Calculated properties

[HISS] baddeleyite (ZrO2), C interstitial, total spin moment of 0 μB in the 0 charge state and 1 μB in the -1 charge state, with a metastable structure in the 0 charge state (remark: one charge is never the lowest (negative U); a lower electronic state was found; the host also self-traps holes; such values missed their lab check): vertical emission energy if radiative (hole capture at charge -1) = 2.67 eV, vertical photoionization energy (hole release from charge 0) = 5.79 eV